hybrid DFT (HSE06) run on ferroelectric orthorhombic HfO₂, defect pair of the H interstitial and an Al atom occupying a Hf lattice site, charge +1, spin 1/2, about C1 symmetry, nucleus: H with 1 O at 0.98 Å and 1 Hf at 2.45 Å, part of the defect, 3.33 Å from the atom with the most spin (remark: a lower, rearranged state exists; the electron may be partly the host's own) finished: smallest-magnitude principal value of the ¹H hyperfine tensor = -0.30 MHz, median-magnitude eigenvalue of A(¹H) = -3.00 MHz, largest-magnitude eigenvalue of A(¹H) = 4.17 MHz